Calculated properties

Crystal, System, Theory, Remark, "Core-level Sb 3d5/2 binding energy (from the vacuum level, calibrated to one measured line) [eV]"
gaseous tris(trimethylsilyl)antimony (Sb(SiMe3)3), "Sb atom (bonded to 3 Si), gas phase, single molecule", HSE06 ΔSCF on r²SCAN+rVV10 geometries, "its lab check passed, but lacked some of these elements; its calibration, in a metal, may not carry over", 532.99